{"compound": "LiBTe2", "space_group": "I-42d", "method": "r2SCAN meta-GGA", "formation energy [eV atom⁻¹]": -0.27}
{"compound": "K2W2O7", "space_group": "P21/c", "method": "r2SCANh", "remark": "without LO-TO splitting", "highest Γ-point phonon frequency [cm^-1]": 937}
{"compound": "Mg3Ta3Au4", "space_group": "P4/mmm", "method": "r2SCAN meta-GGA", "volume [A^3/atom]": 17.7}
{"compound": "Ba2LaGaTeSe4", "space_group": "Ima2", "method": "SCAN", "magnetic moment per atom [μB/atom]": 0.00}
{"compound": "Co2Ni13", "space_group": "P-1", "system": "(2-10) surface", "method": "r2SCAN meta-GGA", "workfunction [eV]": 4.92}
{"compound": "CaDyTe2", "space_group": "P4/mmm", "method": "r2SCAN, for the best-conducting or the mean polarisation", "remark": "above a zero of ε1 at 1.69 eV that is too damped to count", "ħω_p of the lowest plasmon (most conductive polarisation or polarisation average) [eV]": 15.23}
{"compound": "beta-As2Te3", "method": "HSE06 with spin-orbit coupling", "bandgap calculated using HSE06 with SOC [eV]": 0.22, "signed inversion gap at the HSE06 level (positive if normal, negative if inverted) [eV]": 0.25}
{"compound": "Rb2GeBr6", "space_group": "Fm-3m", "system": "(211) surface", "method": "r2SCAN+rVV10", "γ_surf [J/m²]": 0.22}
{"compound": "Cu3AlTe4", "space_group": "Pmn21", "method": "r2SCAN meta-GGA", "formation energy [eV atom⁻¹]": -0.23}
{"compound": "TlBa2NbO6", "space_group": "I4/m", "system": "(123) surface", "method": "r2SCAN meta-GGA", "remark": "may be polar", "γ_surf [J/m²]": 1.11}
{"compound": "Mn2FeAl", "space_group": "Imm2", "method": "r2SCAN meta-GGA", "crystallographic density D_x [g/cc]": 6.18, "energy above the lowest-energy combination of other phases [meV per atom]": 25, "E_coh per atom [eV atom⁻¹]": 3.84, "DOS at the Fermi level [per eV per atom]": 0.42}
{"compound": "Li6BP(PO4)2", "space_group": "Pm", "method": "r2SCAN+rVV10", "crystallographic density D_x [g/cc]": 2.34, "energy above the lowest-energy combination of other phases [meV per atom]": 90, "E_coh per atom [eV atom⁻¹]": 5.03}